## Al in place of Co at the CoSi(001) (B20) / TiN(111) (Ti-terminated) coincidence interface, most stable site, one solute atom per 1.15 nm², matched at 6:15 surface cells, rotated by 0°, TiN strained by 1.5% and -2.4%
DFT-r2SCAN results
remark: an idealized interface, with no sites tried inside the TiN; r2SCAN probably overstates its magnetism; the host has moments that may be an artifact; the interface was relaxed in a higher electronic state
minimum Al-Co distance from the solute: 2.47 Å
minimum Al-Si distance from the solute: 2.51 Å
minimum Al-Ti distance from the solute: 2.87 Å
q_Bader of the Al solute: 1.97 e
Hirshfeld-projected local moment on the Al impurity atom: 0.00 μB
Voronoi cell volume of the Al solute: 13.7 Å^3